First-principles data

Formula  Space group  Case  Functional  Result
CsScP2Se3S4  C2, #5  -  r2SCAN+rVV10  Sc quadrupolar coupling constant C_Q (absolute value) 4.18 MHz; highest pure quadrupole resonance frequency of scandium 0.844 MHz; main component V_zz of the EFG tensor at P 2.54 ×10²¹ V/m²; quadrupole asymmetry parameter for phosphorus 0.27
C24H20BRb  I-42m, #121  -  r2SCAN+rVV10  m*_DOS (electrons) 3.7 m_0; effective density of states at the conduction band edge at 300 K 1.8e+20 cm⁻³; ΔE to next CB 0.09 eV; effective hole mass 15 m_0; density of states effective mass of holes 20 m_0; valence band effective density of states N_v at 300 K 2.3e+21 cm⁻³
NdRe4Si2  Pnnm, #58  -  r2SCAN  volume per atom 17 Å^3/atom
Dy2B4C  Immm  -  r2SCAN  small-sphere absorption in water over the 400–700 nm range 21 μm²/μm³; small-sphere absorption in water over the 700–1350 nm range 7.4 μm²/μm³
CaYPd6  P4/mmm, #123  -  r2SCAN  bulk modulus B_0 120 GPa
GdNi3  R-3m  155Gd Mössbauer spectrum  r2SCAN  mean isomer shift δ with respect to a source in SmPd3 0.09 mm/s
La2YRh4Ge3  P-4m2, #115  -  r2SCAN  shortest Rh–Ge bond length 2.48 Å; shortest Y–Rh bond length 2.75 Å; shortest La–Rh bond length 3.22 Å
MgGa4Al4  I4/mmm, #139  -  r2SCAN  Im ε_inter at ħω = 3 eV 6.5; Im ε_inter at ħω = 5 eV 1.1
Cs2CaP4O12  I-4, #82  -  r2SCAN  m*_DOS (electrons) 0.54 m_0; effective density of states at the conduction band edge at 300 K 9.9e+18 cm⁻³; ΔE to next CB 1.11 eV; effective hole mass 25 m_0; density of states effective mass of holes 23 m_0; valence band effective density of states N_v at 300 K 2.8e+21 cm⁻³
C12H14CoF2N2O8  C2/m, #12  -  r2SCAN+rVV10  formation energy per atom -0.6 eV atom⁻¹
Mg3Au13  P4mm  -  r2SCAN  Drude plasma energy ħΩ_p 5.96 eV; square root of the mean-square Fermi velocity 9.85 ×10⁵ m/s; interconnect figure of merit ρλ 14.2 ×10⁻¹⁶ Ω m²; minimum plasma frequency 5.21 eV; plasma frequency along the direction where it is highest 6.31 eV; ρλ along the most favorable axis 13.0 ×10⁻¹⁶ Ω m²
RhSF  P21/c, #14  -  r2SCAN  mean Bader charge on rhodium atoms 0.86 e; mean Bader charge on sulfur atoms -0.16 e; mean Bader charge on fluorine atoms -0.70 e
Mg2Mn3O7  P-1  -  r2SCAN+U  average atomic basin volume of magnesium from Bader analysis 5.0 Å3; average atomic basin volume of manganese from Bader analysis 7.4 Å3; average atomic basin volume of oxygen from Bader analysis 13.6 Å3
Ba2YAlS5  Cmc21  -  r2SCAN+rVV10  mean Bader charge on barium atoms 1.49 e; mean Bader charge on yttrium atoms 2.01 e; mean Bader charge on aluminum atoms 2.32 e; mean Bader charge on sulfur atoms -1.46 e
K2SeBr6  P4/mnc, #128  -  r2SCAN+rVV10  basal-plane hole effective mass 1.0 m_0; hole effective mass along the c axis 23 m_0
La6PtTe5  C2/m, #12  -  r2SCAN+rVV10  La 5d partial density of states at the Fermi level per eV per La atom 0.67; La 4f partial density of states at the Fermi level per eV per La atom 0.077; Pt 5d partial density of states at the Fermi level per eV per Pt atom 0.066; Te 5s partial density of states at the Fermi level per eV per Te atom 0.005; Te 5p partial density of states at the Fermi level per eV per Te atom 0.061
Y2HfCo  Pnma  -  r2SCAN  hyperbolic window width 0.00 eV; mean imaginary part of the interband dielectric function from 800 to 2500 nm 35
Ca2AlSi2  Immm, #71  -  r2SCAN  small-sphere absorption in water over the 400–700 nm range 13 μm²/μm³; small-sphere absorption in water over the 700–1350 nm range 6.0 μm²/μm³
Ra4GdIr3O12  R-3m, #166  -  r2SCAN  Gd spin moment magnitude (with SOC) 6.79 Bohr magnetons
Na4LiBr5  C2/m, #12  -  r2SCAN+rVV10  electron effective mass at 19° from the c axis 0.33 m_0; electron effective mass perpendicular to that direction 0.34 m_0
Ag2MoCl6  P-1, #2  -  r2SCAN+U+rVV10  T_CW 9.5 K
Hf2TiRh3  P-3m1, #164  -  r2SCAN  real permittivity ε′ at 633 nm -1.3; imaginary permittivity ε″ at 633 nm 7.4
La2CoMnO6  P21/c  -  r2SCAN+U  shortest Mn–O bond length 1.91 Å; shortest Co–O bond length 2.05 Å; shortest La–O bond length 2.42 Å
FeNiPt2  Cmmm, #65  -  r2SCAN  total magnetic moment per atom 1.3 μB per atom